Simulation summary

crystal, symmetry, method, minimum distance from Cd to its nearest neighbors [Å], maximum distance from Cd to its first-shell neighbors [Å]
monoclinic Cd3PbS4, No. 8, hybrid DFT (HSE06), 2.505, 2.691
Pt6CdAg3, Pm, DFT (r2SCAN), 2.795, 2.878
monoclinic Cd2CaCs2S4, No. 12, DFT (r2SCAN), 2.468, 2.670